Task: estimate the DD-r2SCAN result for interstitial silicon in Si (spin-polarized, total moment 1 μB at charge state +1 and 0 μB at charge state 0, not the lowest-energy structure but a metastable one at charge state 0) (remark: one charge is never the lowest (negative U); one vibration describes it poorly; from an extrapolated curve; such barriers missed their lab check, and real ones can be far lower).
Answer: height of the crossing point above the initial-state minimum in the configuration coordinate diagram, electron capture at q = +1 0.21 eV and classical activation energy for hole capture at charge 0, from the CC diagram 0.04 eV

Q: What does HISS give for a vacancy–fluorine defect pair (Vac$_\text{Ga}$–F$_\text{O}$) in monoclinic Ga$_{2}$O$_{3}$ (Ga site: 4-fold O coordination, mean distance 1.84 Å, O site: 3-fold Ga coordination, mean distance 1.91 Å, net moment 3 μB (q = +1) and 2 μB (q = 0), metastable geometry for q = +1) (remark: the carrier changes its orbital on the way; from an extrapolated curve; such barriers missed their lab check, and real ones can be far lower)?
A: The height of the crossing point above the initial-state minimum in the configuration coordinate diagram, electron capture at q = +1 is 1.62 eV.

Task: estimate the HSE result for a nitrogen–aluminum divacancy (Vac$_\text{N}$–Vac$_\text{Al}$) in AlN (spin magnetic moments of 1 and 0 μB in charge states -1 and -2, respectively) (remark: the carrier changes its orbital on the way; from an extrapolated curve; such barriers missed their lab check, and real ones can be far lower).
Answer: classical activation energy for hole capture at charge -2, from the CC diagram 0.68 eV

Q: What does DD-r2SCAN give for Ge on Si's site next to a vacancy of Si in 4H-SiC (space group P63mc) (on the hexagonal site of Si and the hexagonal site of Si, net spin 2 μB at charge 0 and 3 μB at charge -1, in a metastable form at charge 0) (remark: the same atoms are lower as another defect; may be a broken-symmetry spin state; the pair isn't bound at some charges; such barriers missed their lab check, and real ones can be far lower)?
A: The classical activation energy for hole capture at charge -1, from the CC diagram is 1.65 eV and the Marcus barrier for hole capture in charge state -1 is 1.57 eV.